| compound | system | theory | Bader charge of the reacting Si atom at the transition state [e] | Bader charge of the reacting F atom at the transition state [e] |
|---|---|---|---|---|
| hydroxylated α-quartz SiO<sub>2</sub>(0001) surface with a geminal silanol density of 9.7 OH/nm² | etch step (*O)2Si(OH)2 + HF(g) → (*O)2SiF(OH) + H2O(g) (HF replacing OH, with a neighbouring group of the surface as the proton's relay), periodic surface cell, 1.44 nm² in area | r2SCAN+rVV10 | 3.35 | -0.81 |